formula  symmetry  system  functional  remark  frequency up to which the spectral thermal conductivity integrates to 50% of κ_lat [THz]  MFP below which phonons contribute 50% of the lattice thermal conductivity [nm]
3C-SiC  F4̄3m  gold at the carbon position, charge +1, no free-carrier scattering, 1e20 defects/cm³, 300 K, relaxation-time approximation  r2SCAN + T-matrix and Boltzmann transport  this method missed its lab check on dopants that give free carriers; the defect's scattering is probably a little low; rough, as its electronic state depends on the k-points  5.4  110